Simulation summary

At the phonons alone in PBEsol, at 300 K level, Cu₂KSi (R-3m) shows an electron mean free path at 300 K of 9.5 nm.

According to phonons alone in PBEsol, at 300 K, BBeHf (P6₃/mmc) has an electron mean free path at 300 K of 8.6 nm.

At the phonons alone in r²SCAN, at 300 K level, PdIn2 (Fm-3m) shows an electron mean free path at 300 K of 15.9 nm.

At the phonons alone in r²SCAN, at 300 K level, BiCaPt (F-43m) shows an electron mean free path at 300 K of 4.5 nm.

According to phonons alone in PBEsol, at 300 K, Sc4H7 (P-43m) has an electron mean free path at 300 K of 11.6 nm.

According to phonons alone in PBEsol, at 300 K, CGaHfV (P-6m2) has an electron mean free path at 300 K of 4.1 nm.

At the phonons alone in PBEsol, at 300 K level, BeCa₂Pd₃ (R-3m) shows an electron mean free path at 300 K of 16.1 nm.

At the phonons alone in PBEsol, at 300 K level, Ac₄BrSb₃ (Pm-3m) shows an electron mean free path at 300 K of 7.0 nm.